DFT results

β-Si3N4 (space group P63/m), interstitial Ta, charge -2, spin 1/2, about C1 symmetry, nucleus: Si with 4 N at 1.78 to 1.83 Å, 2.58 Å from the atom with the most spin; r2SCAN on HSE06 geometries (remark: a lower, rearranged state exists; the isotropic part lacks core polarization); isotropic ²⁹Si hyperfine coupling a 3.41 MHz; axial ²⁹Si hyperfine coupling b (A∥ = a + 2b) -1.44 MHz
4H-carborundum, C_Si-Va_Si complex, 4H polytype, charge -1, spin 3/2, on the hexagonal site of Si and the quasi-cubic site of Si, about Cs symmetry, nucleus: Si with 4 C at 1.84 to 1.93 Å, 3.52 Å from the atom with the most spin, mean of 2 alike; DD-PBE0 on HSE06 geometries (remark: the isotropic part lacks core polarization); isotropic ²⁹Si hyperfine coupling a 7.88 MHz; axial ²⁹Si hyperfine coupling b (A∥ = a + 2b) -0.33 MHz
alpha-quartz silicon dioxide, B_Si-B_Si complex, charge -1, spin 1/2, about C1 symmetry, nucleus: Si with 4 O at 1.60 to 1.63 Å, 3.81 Å from the atom with the most spin; DFT-HSE06 (remark: the isotropic part lacks core polarization); isotropic ²⁹Si hyperfine coupling a -1.73 MHz; axial ²⁹Si hyperfine coupling b (A∥ = a + 2b) -0.57 MHz
sinoite (disilicon dinitride oxide), Va_O-H_i complex, charge -2, spin 1/2, about C1 symmetry, nucleus: Si with 3 N at 1.79 to 1.83 Å and 1 Si at 2.29 Å, 2.29 Å from the atom with the most spin; PBEsol on HSE06 geometries (remark: the isotropic part lacks core polarization); isotropic ²⁹Si hyperfine coupling a -126 MHz; axial ²⁹Si hyperfine coupling b (A∥ = a + 2b) -18.0 MHz
elemental silicon-I, Mn_Si defect, charge 0, spin 3/2, about C3v symmetry, nucleus: Si with 3 Si at 2.33 to 2.36 Å and 1 Mn at 2.48 Å, 2.48 Å from the atom with the most spin, mean of 3 alike; DFT-HSE06 (remark: may be spin-contaminated; the isotropic part lacks core polarization); isotropic ²⁹Si hyperfine coupling a 46.4 MHz; axial ²⁹Si hyperfine coupling b (A∥ = a + 2b) 9.84 MHz
zincblende Si0.5Ge0.5, Va_Ge defect, an ordered alloy, charge -2, spin 1, about D2d symmetry, nucleus: Si with 4 Ge at 2.40 to 2.41 Å, 4.19 Å from the atom with the most spin, mean of 8 alike; PBEsol on HSE06 geometries (remark: a lower, rearranged state exists; the state is in doubt; the isotropic part lacks core polarization); isotropic ²⁹Si hyperfine coupling a -5.82 MHz; axial ²⁹Si hyperfine coupling b (A∥ = a + 2b) -1.13 MHz